Simulation summary

Task: estimate the r2SCAN+SOC result for a (10-10)-oriented MoNbSi surface (P-62m, No. 189) (17.9 Å film).
Answer: E_surf 2.83 J m-2

Q: What does vdW-DF2 give for tungsten substituting for scandium (W_Sc) (site 1 of 3) in P3Sc7 (P63mc, No. 186) (1 in 28) (remark: doubtful: it includes the strain energy of another functional's geometry)?
A: The ΔE_sub is 0.93 eV.

Q: What does LDA give for a (10-11)-oriented Pd3Te4 surface (R-3m, No. 166) (10.5 Å film)?
A: The electronic density of states near the Fermi level (within about 0.2 eV) is 0.602 states/eV per atom.

Task: estimate the PBEsol result for Bi2Cs5Cu (R-3m, No. 166).
Answer: volume per atom 44.5 Å^3/atom

Q: What does PBEsol give for platinum substituting for gold (Pt_Au) (site 2 of 3) in Au3Pd4Y (Pmma, No. 51) (1 in 12)?
A: The ΔE_sub is 0.08 eV.

Q: What does rVV10 give for a two-dimensional structure of Mo4S4Se6W (Cm, No. 8) (2 layers)?
A: The orientationally averaged effective hole mass (harmonic average) is 1.186 m_0.

Task: estimate the MVS result for a neutral hafnium vacancy (V_Hf) in Ba3Hf2O9Y (P-3m1, No. 164) (30-atom cell).
Answer: electronic density of states near the Fermi level (within about 0.4 eV) 0.986 states/eV per atom

Q: What does rVV10 give for a two-dimensional structure of SSb4Te5 (C2/m, No. 12) (2 layers)?
A: The cleavage energy E_cl is 0.43 J m-2.

Q: What does MACE-MPA-0 (machine-learned potential) give for bismuth substituting for germanium (Bi_Ge) (next to 2 Ge and 2 Si) in Ge3SiSn2 (Pmm2, No. 25) (1 in 12)?
A: The ΔE_sub is 0.67 eV.

Task: estimate the r2SCAN result for a neutral germanium vacancy (V_Ge) (8-fold site) in Ge4Ni3PtRu3 (P3m1, No. 156) (33-atom cell, from the pure elements).
Answer: formation enthalpy 2.91 eV

Task: estimate the r2SCAN+rVV10 result for tantalum substituting for hafnium (Ta_Hf) in CrHfSi (Pnma, No. 62) (1 in 8).
Answer: ΔE_sub 0.49 eV

Task: estimate the HSEsol result for a (001)-oriented GaO surface (P41212, No. 92) (13.5 Å film).
Answer: calculated band gap 0.00 eV